Computed values

bare W(110) versus amorphous SiO2 with 4.1 OH per nm², initial uptake of trichloro(cyclopentadienyl)hafnium after the inhibitor aniline (100 Pa; a full layer wherever it stays), precursor at 10 Pa / transition-state theory on r2SCAN+rVV10 (no better than guessing on published processes) (remark: this method missed its lab check on sticking probabilities; first steps on ideal surfaces, not a film's selectivity; one patch of a glass that a learned potential made; the slab has a lower form; this approach missed its lab check on selectivity; uptake on SiO2 may be too low; uptake on W(110) may be too high) / log10 of the uptake rate ratio of W(110) to SiO₂ at 150 °C: 1.2 / log10 of the uptake rate ratio of W(110) to SiO₂ at 250 °C: 2.1 / log10 of the uptake rate ratio of W(110) to SiO₂ at 350 °C: 2.3